Calculated properties

Co2NiNb2O8 (C2/c)
functional: PBE+U
lattice constant a: 19.15 Å
lattice constant b: 5.983 Å
lattice constant c: 5.178 Å
β of the conventional cell: 91.10 °

t-HfO$_2$
functional: HSE03
calculated band gap: 6.01 eV
lab value: HfO2 (phase not stated): band gap = 5.5 eV (bulk)